Q: What does r2SCAN+rVV10 give for Ba<sub>2</sub>Pt in R-3m, rhombohedral?
A: The crystallographic density D<sub>x</sub> is 5.86 g/cm3, the cohesive energy (E<sub>coh</sub>) is 4.19 eV per atom and the N(E<sub>F</sub>) is 0.44 per eV per atom.